Simulation summary

[r2SCAN] amorphous InGaZnO₄ cooled from the melt at 3 K/ps, O atom (bonded to 2 Ga and 1 Zn; 3.16 Å from the defect) at interstitial H (charge +1; as a hydroxyl; nearest metals Ga at 2.3 Å, Ga at 2.6 Å, In at 2.8 Å, In at 3.1 Å and In at 3.1 Å) (remark: not checked against measurements; a learned potential made the glass; without the cell's charged background, about 0.2 eV higher per unit of positive charge; with the core hole its sign may differ): initial-state O 1s core-level shift (CLS) from the mean O binding energy in the defect-free film = -0.15 eV, initial-state O 1s core-level binding energy shift relative to the same atom in the defect-free structure = -0.01 eV